Computed values

the gas-phase reaction GaH3 + NH3 → GaH2(NH2) + H2 by CCSD(T)//PBE0-D3(BJ) (remark: not checked against measurements; the barrier from the reactants' complex may be much higher) => single-step enthalpy barrier at 298 K from separated reactants 63.9 kJ/mol
formation of MoO(NH2NH)(OH)I2 from MoO2I2 and N2H4 via gas-phase addition by CCSD(T)//ωB97X-D3(BJ) (remark: not checked against measurements; its basis overbinds saddles with such heavy atoms, so the barrier is probably too low) => activation enthalpy at 298 K relative to the separated reactants on the singlet surface 56.0 kJ/mol
gas-phase silyl group transfer between SiHCl3 and Si2H6 producing SiH3SiCl3 and SiH4 by ωB97M-V//ωB97X-D3(BJ) (remark: not checked against measurements) => activation enthalpy at 298 K relative to the separated reactants on the singlet surface 258.3 kJ/mol
gas-phase reaction Sc(OtBu)3 + H2O → Sc(OH)(OtBu)2 + tBuOH by ωB97M(2)//PBE0-D3(BJ) (remark: not checked against measurements; the saddle lies below the separated products; the reactants first form a complex; the barrier from the reactants' complex may be much higher) => single-step enthalpy barrier at 298 K from separated reactants -74.5 kJ/mol